Simulation summary

## bare rutile-phase TiO₂ (110) substrate, Cl atom (in Cl3Si; bonded to Si, and to Ti of the surface; Cl-Si 2.11 Å, Cl-surface Ti 2.67 Å) of the adsorbed product of the step Si2Cl6 → SiCl3* + SiCl3* (SiCl3 = trichlorosilyl), coverage 0.87 per nm²
r2SCAN on r2SCAN+rVV10 geometries results
remark: the product may have lower forms
Bader atomic charge q(Cl) in the electronic ground state: -0.72 e
atoms-in-molecules (AIM) charge on Cl with the core vacancy present and its charge counted: 0.00 e
gain in QTAIM electron population of the adsorbate due to the core hole (exaggerates the charge transfer): 0.16